Computed values

Calculations on cubic SnZrSrBaO$_6$ (F$\bar{4}$3m) with MACE-MPA-0 (machine-learned potential) (remark: doubtful: the cell and its end members may not have kept one structure) yield an energy relative to the composition-weighted average of Ba$_2$ZrSnO$_6$ and Sr$_2$ZrSnO$_6$ in their Fm$\bar{3}$m forms of 4.012 meV atom⁻¹.